r2SCAN+U+V (U and V by linear response) run on SrCrF4 (I4/mcm), element: Cr finished: r2SCAN+U+V max. site moment = 3.11 μ_B
spin-polarised G0W0@HSE06 (with PBEsol+U's spin-orbit coupling added) run on rhombohedral calcium vanadium oxide (CaVO2) (#166) finished: conduction band edge spin splitting (HSE06+G0W0 with SOC) = 0.00 eV, G0W0(HSE06) quasiparticle gap including SOC = 3.71 eV, energy of the lowest unoccupied d state above the CBM (G0W0 on HSE06, with SOC) = 0.24 eV